Calculated properties

a substrate-free HfO2 film 4 cation layers thick, cut parallel to the (001) plane of the monoclinic P21/c crystal (2 O removed per 26 Å² of each surface, with 2 F added in place of each) was studied in r2SCAN on r2SCAN+rVV10 geometries (remark: not checked against measurements), where its specific surface energy (mean of both faces, relative to the crystal and free HF and H2O at 0 K) equals -1.09 J/m2, its energy with respect to the bulk monoclinic (P21/c) phase and isolated HF and H2O molecules at 0 K equals -449.6 meV per cation, its E_sub per substitution of 2 F for one O on the pristine slab, using HF and producing H2O (negative when energetically favoured) equals -2.332 eV and its absolute vacuum-level difference between the two surfaces equals 0.00 eV. a slab model of the orthorhombic Pca21 ZrO2 (110) surface (free-standing, 6 cation layers) (polar axis along c, clean surfaces) was studied in HSE06 on r2SCAN+rVV10 geometries (remark: not checked against measurements), where its specific surface energy (mean of both faces) equals 1.51 J/m2, its excess energy over the monoclinic bulk crystal (space group P21/c) equals 648.1 meV per cation, its energy of the parent bulk crystal relative to the bulk monoclinic (P21/c) phase equals 62.7 meV per cation and its absolute vacuum-level difference between the two surfaces equals 0.01 eV.